trigonal PbGeSi (P-3m1), +2.4% biaxial (0001) strain at constant perpendicular cell length | mTASK | density of states within about 0.2 eV of the Fermi level: 0.427 states/eV per atom
tetragonal MoNi2Ag (P4/mmm) | GGA-PBEsol | density of states within about 0.2 eV of the Fermi level: 0.685 states/eV per atom | mean Fermi velocity: 4.354 10⁵ m/s
orthorhombic CsNiO2 (Cmcm), collinear AFM, moments changing sign from one (010) plane to the next | GGA-PBEsol | largest spin moment on one atom: 0.603 μB | energy relative to the ferromagnetic start: 0.16 meV per Ni atom
YPd2Ge2 (I4/mmm) | HSE06 | theoretical band gap: 0.00 eV
tetragonal Ir8Ni (I4/mmm) | r2SCAN+rVV10 | density of states within about 0.2 eV of the Fermi level: 1.042 states/eV per atom
Mg2LaTaO6 (R-3), +2% uniaxial strain along [11-20] | N12 | volume: 12.6 Å³ per atom
orthorhombic Ag2InAsS4 (Ama2) | PET-MAD-S 1.6 (machine-learned potential) (remark: doubtful: the cells may differ in a second way, such as a distortion that only some of them made, so their differences needn't come from the stated change) | energy relative to the I-4 order: -34.26 meV/atom
Lu2CCl2 (R-3m) | HSE06+D3 | theoretical band gap: 1.76 eV